Simulation summary

Within LAK on r2SCAN geometries, an In atom (bonded to 5 O; 3.70 Å from the defect) at interstitial H (charge +1; as a hydroxyl; nearest metals Zn at 2.6 Å, Zn at 2.6 Å, In at 2.8 Å, In at 2.9 Å and Ga at 3.2 Å) in amorphous InGaZnO4 of low density (5.24 g/cm³) (remark: such values missed their lab check, which had only other elements; a learned potential made the glass) is found to have a ¹¹⁵In NQCC (C_Q) of 296 MHz.